Simulation summary

## cesium trifluoromethoxide (CsCOF3) [P2_1/c], N_{O} defect, 1 in 4
PBEsol results
substitution energy: 5.3 eV

## La2RhGa (010) surface [P2_1/m], 7.8 Å film
r2SCAN results
density of states within about 0.2 eV of the Fermi level: 0.860 states/eV per atom

## ZrPdSi [P31m], Al substituting for Si (next to 6 Pd and 3 Zr), 1 in 9
SevenNet-0 (machine-learned potential) results
substitution energy: 0.3 eV

## TiAgIn, thin (11-20)-oriented layer, about 9 Å thick, with Mg for the outermost Ag
HSE06 results
remark: doubtful
work function: 3.9 eV

## Sc5TiAs6 [C2/m], (010) surface, 17.0 Å film
r2SCAN results
work function: 3.8 eV

## Ti2VMo2 (0001) surface [R-3m], 9.0 Å film
r2SCAN results
surface energy: 2.5 J/m2

## reidite (zirconium silicate), Cr_{Zr} defect, 1 in 8
HSE06 results
remark: doubtful: it includes the strain energy of another functional's geometry
substitution energy: 8.1 eV

## Ni3CuAl6 [P3m1]
SevenNet-0 (machine-learned potential) results
bulk modulus: 131 GPa